Calculated properties

HSE06 on r2SCAN geometries gives an O atom (bonded to 3 Zn; to 1 In and 3 Zn without the defect; 1.58 Å from the defect) at interstitial H (charge -1; as a hydroxyl; nearest metals Zn at 2.3 Å, Zn at 2.3 Å, In at 2.5 Å, Zn at 2.6 Å and Zn at 2.6 Å) in amorphous In-Zn-O with In:Zn = 1:5 (remark: such values missed their lab check; a learned potential made the glass; it may ionize in a larger cell; metals trap two of the electrons, and in HSE06 such forms are almost never as stable as charge +1; includes a lasting rearrangement of the glass) a ¹⁷O quadrupole coupling constant (C_Q) of 2.72 MHz.